compound	symmetry	case	method	remark	result
BrCl₃Fr₃K	Amm2	-	HSE06	-	density 4.199 g/cc; mean distance to the closest neighbouring atom 3.445 Å; lattice parameter a 4.969 Å; b lattice parameter 14.21 Å; c-axis length 10.02 Å; mean separation ⟨d⟩ between bromine and its 6 closest neighbors 3.591 Å
Ti3S4Se2	P3m1	-	r2SCAN+D3(BJ)	-	density of states N(E) averaged over approximately EF ± 0.4 eV 0.226 states/eV per atom
RhRuSnZn	F4̄3m	-	PET-OMAD-S (machine-learned potential)	-	G_VRH 85.94 GPa; Hill-averaged Young's modulus 223.6 GPa; c11 281.7 GPa; c12 139.8 GPa; c44 97.66 GPa; Voigt-Reuss-Hill Poisson ratio ν_VRH 0.301
PtTe (101)	P4₂/mmc	10.2 Å film	mBEEF	doubtful: it includes the strain energy of another functional's geometry	E_surf 0.57 J/m²
C₃N₃P₂Ti₈	P3̄m1	-	r²SCAN	-	formation energy from the elements -1.42 eV/atom
YPd4Zn8	C2/m	neutral Zn-on-Pd antisite, 26-atom cell, from the pure elements	r²SCAN	-	ΔEf 0.85 eV
SiO2	Cmc21	F substituting for O (site 2 of 5), 1 in 16	PBEsol	doubtful: the cell isn't fully relaxed	energy of substitution 3.65 eV
Pt₅SbSr	P1̄	neutral V_{Sb} defect, 42-atom cell, from the pure elements	HSE06	doubtful: it includes the strain energy of another functional's geometry	ΔEf 3.47 eV
CGaNb₂ MAX phase	P6₃/mmc	O_{C} defect, 1 in 8	SevenNet-0 (machine-learned potential)	-	energy of substitution -1.07 eV
CuScSe₂	-	(110) film, about 11 Å thick (on the ordered crystal's own axes), with Te for the outermost Se	HSEsol	-	electron affinity 4.15 eV
CLu₄S₃	Cmmm	-	PET-OMAD-S (machine-learned potential)	-	average volume per atom 17.9 Å^3/atom
GeTaY	I4/mmm	Nb_{Ta} defect, 1 in 10	HSE06	-	density of states N(E) averaged over approximately EF ± 0.4 eV 0.675 states/eV per atom